Computed values

Task: estimate the PET-OMat-S (machine-learned potential) result for 2H-SiC (initial structure: wurtzite).
Answer: elastic constant C44 152.7 GPa, total-energy difference E − E_P63mc 4.26 meV atom⁻¹, Voigt-Reuss-Hill Poisson ratio ν_VRH 0.156, HV (empirical estimate) 28.15 GPa, longitudinal wave velocity of the polycrystalline aggregate 12.01 km/s and aggregate shear-wave velocity VS 7.668 km/s
In experiments on SiC (phase not stated), the Poisson's ratio is 0.17 (ceramic grade SiC-1), the Knoop hardness is 2480 kgf/mm² (100 g load), the longitudinal speed of sound is 13.06 km/s and the transverse speed of sound is 7485 m/s (ceramic).

Q: What does MACE-MPA-0 (machine-learned potential) give for ordered Mg0.375Cd0.5Hg0.125Te (Pm) (remark: without LO-TO splitting)?
A: The top zone-centre optical mode is 235 cm⁻¹.

Task: estimate the DFT (PBE) result for SbAlP2 (P-4m2) (remark: doubtful: the cell is unstable against strain in DFT).
Answer: elastic constant C11 69.28 GPa, elastic constant C12 38.01 GPa, elastic constant C13 50.35 GPa, elastic constant C33 92.28 GPa and elastic constant C44 -57.46 GPa

Q: What does DFT (PBEsol) give for a 2D form of SnSeS (biaxial strain ε∥ = +1.5%)?
A: The E_vac − E_CBM is 5.49 eV.

Q: What does PET-OMat-S (machine-learned potential) give for Pb2Si3C3Sn2 (R3m)?
A: The cell volume per atom is 18.6 Å³/atom.

Q: What does MACE-MPA-0 (machine-learned potential) give for TaNbC (P-3m1)?
A: The compression modulus is 260 GPa.

Q: What does DFT (PBE) give for the cesium lead tin iodide Cs2PbSnI6 (P4/mmm)?
A: The ΔHf is -1.09 eV atom⁻¹.

Q: What does TPSS give for cubic SrTiO3 (uniaxial strain ε = +2.4% along [111])?
A: The calculated lowest direct bandgap is 2.354 eV.
Measurements on unstrained SrTiO3 (cubic perovskite, Pm-3m) find a smallest direct gap of 3.75 eV.

Q: What does r2SCAN meta-GGA give for ordered GaSe0.5S0.5 (P-6m2)?
A: The calculated lowest direct bandgap is 1.560 eV.

Task: estimate the PBE+D3(BJ) result for nevskite (BiSe) ((0001) in-plane biaxial strain of +1.6%, no out-of-plane cell relaxation).
Answer: elastic strain energy 4.577 meV atom⁻¹ and avg. in-plane stress (+ = tension) 1.668 GPa

Q: What does DFT (PBE) give for Mg2Cd4ZnSe7 (R3m) (+2% uniaxial strain along [0001])?
A: The calculated Eg is 1.05 eV.

Q: What does DFT (PBEsol) give for VNbSe4 (P21/c) (no spin)?
A: The lattice parameter along the a axis is 6.495 Å, the b lattice parameter is 6.373 Å, the cell length c is 6.491 Å, the ρ_calc is 6.441 g/cm^3 and the mean NN distance is 2.468 Å.